DFT results

- Cd3STe2 (Imm2): N12-SX calculated band gap 1.42 eV
- tetragonal VAu6Cu (P4/mmm, no. 123): DFT (LDA) calculated band gap 0.00 eV
- tetragonal PdAu4Ag3 (I4/mmm, no. 139), -1.2% (001) biaxial strain: DFT-HSE06 calculated band gap 0.00 eV
- AgGa (Pm-3m): rev-vdW-DF2 calculated band gap 0.00 eV
- orthorhombic MgCd2Hg2Te5 (Imm2, no. 44), +4.5% (001) biaxial strain: GW (G₀W₀@r2SCAN) calculated band gap 0.72 eV
- MoPd5 (Cmmm): DFT-PBEsol calculated band gap 0.00 eV
- rhombohedral HfSn3S7Se (R3m, no. 160), -2.4% biaxial strain in (0001), no Poisson relaxation: DFT-PBEsol calculated band gap 0.33 eV
- stannite Cu2CdGeSe4 (I-42m, no. 121), -4.5% (100) biaxial strain: DFT-HSE06 calculated band gap 0.85 eV [experimental value: unstrained Cu2CdGeSe4 (α, stannite type, I-42m): band gap = 1.2 eV]
- cubic Ta6PtAl (Pm-3, no. 200): DFT-HSE06 calculated band gap 0.00 eV
- chalcopyrite AgInS2 (I-42d, no. 122), +2.25% (001) biaxial strain: PBE0-1/3 calculated band gap 2.77 eV [experimental value: unstrained AgInS2 (chalcopyrite, I-42d): band gap = 1.87 eV (300 K)]
- rhombohedral ordered Mg0.25Cd0.75S (R3m, no. 160): evGW0@r2SCAN calculated band gap 2.67 eV
- monoclinic C6H18Si2Te (C2/c, no. 15): HSE06+D3 calculated band gap 4.90 eV